crystal, symmetry, system, theory, result
sodium manganese iron oxide NaMn2FeO4, Pmn21, -, r²SCAN+U, theoretical density 3.93 g cm⁻³; decomposition energy (negative if stable) 2 meV/atom
CoTa2O7, P-1, -, r²SCAN+U+rVV10, theoretical density 7.98 g cm⁻³; decomposition energy (negative if stable) 75 meV/atom
intermetallic ScTiPt2, Cmcm, -, r2SCAN, theoretical density 11.63 g cm⁻³; decomposition energy (negative if stable) 25 meV/atom; cohesion energy 6.16 eV/atom; total density of states (TDOS) at E_F 0.75 per eV per atom
As4 Co1 Fe1 Rh1 Sb1, P21/c, -, r²SCAN+rVV10, theoretical density 7.51 g cm⁻³; decomposition energy (negative if stable) 150 meV/atom; cohesion energy 4.07 eV/atom; total density of states (TDOS) at E_F 0.19 per eV per atom
cobalt iron selenide CoFeSe3, C2/m, -, r²SCAN+rVV10, theoretical density 6.62 g cm⁻³; decomposition energy (negative if stable) 75 meV/atom; cohesion energy 3.90 eV/atom; total density of states (TDOS) at E_F 0.33 per eV per atom
strontium copper niobium nitride Sr3CuNbN4, P21/c, spin-paired calculation, r2SCAN, theoretical density 4.96 g cm⁻³; cohesion energy 4.91 eV/atom
zirconium molybdenum nitride ZrMo2N4, P212121, -, r2SCAN, theoretical density 7.12 g cm⁻³; decomposition energy (negative if stable) -164 meV/atom; cohesion energy 6.30 eV/atom
iridium vanadium oxide Ir2VO7, P4/nmm, -, r²SCAN+rVV10, theoretical density 7.55 g cm⁻³; decomposition energy (negative if stable) 313 meV/atom; cohesion energy 5.17 eV/atom; total density of states (TDOS) at E_F 0.22 per eV per atom
cobalt molybdenum fluoride CoMoF7, P-1, -, r²SCAN+U+rVV10, theoretical density 4.11 g cm⁻³; decomposition energy (negative if stable) 10 meV/atom
rubidium nickel oxide Rb2Ni2O5, C2, -, r²SCAN+U, theoretical density 4.00 g cm⁻³; decomposition energy (negative if stable) 289 meV/atom
intermetallic W3Ru3Cd, P4/nmm, -, r2SCAN, theoretical density 14.52 g cm⁻³; decomposition energy (negative if stable) 208 meV/atom; cohesion energy 6.09 eV/atom; total density of states (TDOS) at E_F 0.73 per eV per atom
BaCo2Ge2, I4/mmm, -, r2SCAN, theoretical density 6.59 g cm⁻³; cohesion energy 4.18 eV/atom; total density of states (TDOS) at E_F 0.291 per eV per atom